formula; space group; system; method; result
Ta3VS10; Pmm2; at 4 GPa; DFT-PBE; "longest distance from Ta to its first shell of neighbours 2.615 Å; change in volume -4.366 %"
Ta3NbC4; C2/m; +1% biaxial strain in the (001) plane; DFT-r2SCAN; "longest distance from Ta to its first shell of neighbours 2.252 Å; strain normal to the (001) plane -0.548 %"